Computed values

When TlSO4F in C2/c is calculated with r2SCAN+rVV10, the electrons' distance to the next band at their edge is 1.60 eV, the holes' least distance to the next band, among the states near their edge is 0.09 eV, the hole mass in the lightest direction is 1.95 mₑ, the hole mass in the heaviest direction is 9.35 mₑ, the distance from the holes' edge to the other spin's is 0.00 eV and the holes' distance to the next band at their edge is 0.16 eV.
We ran r2SCAN+rVV10 on MgTi2O2(AsO4)2 in P21/c and found that its electrons' distance to the next band at their edge is 0.20 eV, its holes' least distance to the next band, among the states near their edge is 0.00 eV, its hole mass in the lightest direction is 2.00 mₑ, its hole mass in the heaviest direction is 15.84 mₑ, its distance from the holes' edge to the other spin's is 0.00 eV and its holes' distance to the next band at their edge is 0.01 eV.